optPBE-vdW predicts that Ni6Co2Y4SiGe7 (space group I-42m, No. 121) (remark: doubtful: it includes the strain energy of another functional's geometry) has a formation energy referenced to the P-4m2 phases of Y2CoNi3Ge4 and Y2CoNi3Si4 of 1.622 meV/atom.